{"formula": "amorphous carbon-doped silicon oxide (SiCOH) with a methyl/Si molar ratio of one third (represented by Si30C10O55H30)", "case": "reaction Si-CH3 + CH3OH → Si-OCH3 + CH4 of one molecule with one Si-CH3 bond, at one 1.84 Å bond picked as typical, with the attacked Si bonded to 3 O and 1 C, and the leaving C to 3 H and 1 Si at angles of 109°, 111° and 112° to the bond", "xc": "PBE0-D3(BJ) on r2SCAN+rVV10 geometries", "remark": "not checked against measurements; the glass is a bond-switching model", "energy of the pre-reaction complex relative to the gas-phase molecule and the bare glass [eV]": -0.36}
{"formula": "Ta3N5 in the amorphous state", "case": "reaction Ta-N + H2 → Ta-H + H-N of one molecule with one Ta-N bond, at one 2.15 Å bond picked as typical, with the attacked Ta bonded to 6 N, and the leaving N to 4 Ta at angles of 77°, 103° and 163° to the bond", "xc": "rev-vdW-DF2 on r2SCAN+rVV10 geometries", "remark": "not checked against measurements; a learned potential made the glass; other bonds change too; the search is unsure in glasses with a metal", "energy of the pre-reaction complex relative to the gas-phase molecule and the bare glass [eV]": 1.65}
{"formula": "GeS2 in the amorphous state", "case": "reaction S-S + H2 → S-H + H-S of one molecule with one S-S bond, at one 2.06 Å bond picked for a low transition state, for a low product and as typical, with the attacked S bonded to 1 S and 1 Ge, and the leaving S to 1 S and 1 Ge at an angle of 101° to the bond", "xc": "rev-vdW-DF2 on r2SCAN+rVV10 geometries", "remark": "not checked against measurements; a learned potential made the glass", "energy of the pre-reaction complex relative to the gas-phase molecule and the bare glass [eV]": -0.10}
{"formula": "amorphous GeSe", "case": "reaction Ge-Ge + H2O → Ge-OH + H-Ge of one molecule with one Ge-Ge bond, at one 2.5 Å bond picked as typical, with the attacked Ge bonded to 2 Se and 2 Ge, and the leaving Ge to 2 Se and 2 Ge at angles of 92°, 99° and 144° to the bond", "xc": "r2SCAN on r2SCAN+rVV10 geometries", "remark": "not checked against measurements; a learned potential made the glass", "energy of the pre-reaction complex relative to the gas-phase molecule and the bare glass [eV]": -0.33}
{"formula": "amorphous Hf2Si2O5N2", "case": "reaction Si-O + H2 → Si-H + H-O of one molecule with one Si-O bond, at one 1.63 Å bond picked for a low product, with the attacked Si bonded to 1 O and 3 N, and the leaving O to 1 Si and 2 Hf at angles of 123° and 126° to the bond", "xc": "rev-vdW-DF2 on r2SCAN+rVV10 geometries", "remark": "not checked against measurements; a learned potential made the glass; the search is unsure in glasses with a metal", "energy of the pre-reaction complex relative to the gas-phase molecule and the bare glass [eV]": -0.16}
{"formula": "Zn2SiO4 in the amorphous state", "case": "reaction Si-O + H2 → Si-H + H-O of one molecule with one Si-O bond, at one 1.61 Å bond picked as typical, with the attacked Si bonded to 4 O, and the leaving O to 1 Si and 2 Zn at angles of 118° and 148° to the bond", "xc": "rev-vdW-DF2 on r2SCAN+rVV10 geometries", "remark": "not checked against measurements; a learned potential made the glass; the search is unsure in glasses with a metal", "energy of the pre-reaction complex relative to the gas-phase molecule and the bare glass [eV]": -0.05}
{"formula": "bridged organosilica glass (SiCOH) with 25% CH2 and 75% O bridges (simulated as Si32C16O48H32)", "case": "reaction Si-O + CH3OH → Si-OCH3 + H-O of one molecule with one Si-O bond, at one 1.62 Å bond picked as typical, with the attacked Si bonded to 3 O and 1 C, and the leaving O to 2 Si at an angle of 143° to the bond", "xc": "rev-vdW-DF2 on r2SCAN+rVV10 geometries", "remark": "not checked against measurements; the glass is a bond-switching model", "energy of the pre-reaction complex relative to the gas-phase molecule and the bare glass [eV]": -0.56}
{"formula": "a-SiOₓ (x = 1.75, Si40O70 model)", "case": "reaction Si-Si + HBr → Si-Br + H-Si of one molecule with one Si-Si bond, at one 2.32 Å bond picked as typical, with the attacked Si bonded to 3 O and 1 Si, and the leaving Si to 2 O and 2 Si at angles of 106°, 106° and 117° to the bond", "xc": "r2SCAN+rVV10", "remark": "not checked against measurements; the glass is a bond-switching model", "energy of the pre-reaction complex relative to the gas-phase molecule and the bare glass [eV]": 1.74}
{"formula": "Nb2O5 in the amorphous state", "case": "reaction Nb-O + CH3OH → Nb-OCH3 + H-O of one molecule with one Nb-O bond, at one 3.39 Å bond picked for a low transition state, with the attacked Nb bonded to 5 O, and the leaving O to 2 Nb at angles of 113° and 134° to the bond", "xc": "r2SCAN+rVV10", "remark": "not checked against measurements; a learned potential made the glass; other bonds change too; the search is unsure in glasses with a metal; counted from a lower form of the glass", "energy of the pre-reaction complex relative to the gas-phase molecule and the bare glass [eV]": -0.80}
{"formula": "BPSG with an atomic ratio B:P:Si = 3:2:14 (modeled as Si28B6P4O75)", "case": "reaction P-O + HBr → P-Br + H-O of one molecule with one P-O bond, at one 1.58 Å bond picked as typical, with the attacked P bonded to 4 O, and the leaving O to 1 B and 1 P at an angle of 140° to the bond", "xc": "r2SCAN on r2SCAN+rVV10 geometries", "remark": "not checked against measurements; the glass is a bond-switching model", "energy of the pre-reaction complex relative to the gas-phase molecule and the bare glass [eV]": -0.09}
{"formula": "7 at.% F-doped silica glass (SiOF) modeled as Si36F8O68", "case": "reaction Si-O + HBr → Si-Br + H-O of one molecule with one Si-O bond, at one 1.62 Å bond picked for a low transition state, with the attacked Si bonded to 1 F and 3 O, and the leaving O to 2 Si at an angle of 122° to the bond", "xc": "r2SCAN on r2SCAN+rVV10 geometries", "remark": "not checked against measurements; the glass is a bond-switching model", "energy of the pre-reaction complex relative to the gas-phase molecule and the bare glass [eV]": 0.35}
{"formula": "amorphous Al2SiO5", "case": "reaction Si-O + H2 → Si-H + H-O of one molecule with one Si-O bond, at one 1.62 Å bond picked as typical, with the attacked Si bonded to 5 O, and the leaving O to 1 Si and 2 Al at angles of 93° and 132° to the bond", "xc": "r2SCAN+rVV10", "remark": "not checked against measurements; a learned potential made the glass; the search is unsure in glasses with a metal", "energy of the pre-reaction complex relative to the gas-phase molecule and the bare glass [eV]": 0.21}